Computed values

At the WC level, Cu₃ZnPd₂ in P3̄m1, #164 (remark: doubtful: it includes the strain energy of another functional's geometry) shows an energy of mixing from CuZn and CuPd in the Pm-3m structure of -53.67 meV/atom.
At the WC level, Cu₃Zn₂Pd in P3̄m1, #164 (remark: doubtful: it includes the strain energy of another functional's geometry) shows an energy of mixing from CuZn and CuPd in the Pm-3m structure of -60.78 meV/atom.